DFT results

| Compound | Space group | Case | Method | Remark | Result |
|---|---|---|---|---|---|
| Al2CuGaHf3Rh2 | Cm | neutral Rh monovacancy, simulation box of 27 atoms | r2SCAN | - | mean outward shift of the defect site's first shell of neighbours -0.029 Å; largest shift of a host atom 0.084 Å |
| Mg2Zn2SnSiO8 | C2/m | - | r2SCAN | - | density 5.006 g/cm³; mean distance to the nearest neighbour 1.900 Å; lattice constant a 10.38 Å; lattice constant b 5.900 Å; lattice constant c 5.960 Å; β of the conventional cell 124.4 ° |
| Cd3Zn2Se3TeS | Cm | - | PBEsol | - | volume 26.0 Å³/atom |
| CuTi5 | Cmmm | - | r2SCAN | - | lattice constant a 4.023 Å; lattice constant b 11.97 Å; lattice constant c 4.030 Å; density 5.184 g/cm³; mean distance to the nearest neighbour 2.811 Å; shortest distance between two atoms 2.807 Å |
| Co4RhTi | F-43m | Zr at the Ti position, 1/4 substitution | r²SCAN+rVV10 | doubtful | density of states within about 0.4 eV of the Fermi level 0.945 states/eV per atom; spin polarisation near the Fermi level -56.76 %; net spin moment of the cell 27.32 μB; largest spin moment on one atom 1.866 μB |
| NbSi2 | P3112 | neutral antisite Nb on the Si sublattice, 27-atom host supercell, Si-rich regime | WC | doubtful: it includes the strain energy of another functional's geometry | formation energy 4.12 eV |
| LaYAgAl | F-43m | (110) surface, 10.4 Å film | LDA | - | work function 3.38 eV |
| HgPSb | P3m1 | (11-20) facet, t_film = 5.8 Å | PBEsol+D3 | - | calculated band gap 0.60 eV |
| AgInMg2Te4 | I-42m | - | HSE06 | - | calculated widest gap near the Fermi level 2.008 eV; calculated gap between filled and empty levels 2.008 eV |
| BrClO2Sc2 | Pmm2 | 2D slab, 1L | rVV10 | doubtful | electron affinity 4.24 eV |
| Li2O4Se | P4122 | - | LDA | doubtful | hole mass (harmonic mean over directions) 2.837 m_e |
| Au2HoSi2 | I4/mmm | (100) facet, t_film = 8.5 Å | PBEsol | - | work function 4.32 eV |
| Se10SnZr4 | C2/m | 2D slab, 1L | rVV10 | - | electron affinity 5.54 eV |
| Ag3Pt2 | P2/m | neutral Ag monovacancy (site 2 of 3), simulation box of 30 atoms | r2SCAN | - | density of states within about 0.4 eV of the Fermi level 0.464 states/eV per atom |
| Al2Co2Ge | P-3m1 | - | HSE06 | - | density of states within about 0.4 eV of the Fermi level 0.451 states/eV per atom |
| Cu4Si2Ti3 | P-62m | (10-10) facet, t_film = 10.5 Å | HSE06 | doubtful: it includes the strain energy of another functional's geometry | surface energy 2.35 J/m2 |
| FeCo6Ga5 | Cmmm | (010) surface, 12.1 Å film | LDA | - | magnetic moment 0.43 μB/atom |
| CaScSb | I4/mmm | - | r2SCAN | - | lattice constant a 4.535 Å; lattice constant c 16.17 Å; density 4.131 g/cm³; mean distance to the nearest neighbour 3.128 Å; shortest distance between two atoms 3.071 Å |
| C2N2Nb3Ti | I4/mmm | (100) facet, t_film = 10.9 Å | r2SCAN | - | work function 3.42 eV |
| AsLiSn | R-3m | (10-11) facet, t_film = 10.8 Å | HSE06 | - | calculated band gap 0.95 eV |
| As5Ga4In2P | Cm | neutral As monovacancy (site 5 of 5), simulation box of 36 atoms | r²SCAN0 | doubtful | net spin moment of the cell 0.500 μB; largest spin moment on one atom 0.067 μB |
| Ba3Pd2Ag7 | C2/m | neutral Pd vacancy, 36-atom cell, from the pure elements | PBEsol | - | formation energy 0.84 eV |
| HgMg3S4 | Cmmm | P at the S position (next to 2 Hg and 4 Mg), 1/16 substitution | r²SCAN+D4 | doubtful: it includes the strain energy of another functional's geometry | substitution energy 2.66 eV |
| MnPd4 | I4/m | (110) facet, t_film = 4.3 Å | HSE06 | not the ground state | density of states within about 0.2 eV of the Fermi level 0.235 states/eV per atom; spin polarisation near the Fermi level 36.09 %; largest spin moment on one atom 4.497 μB |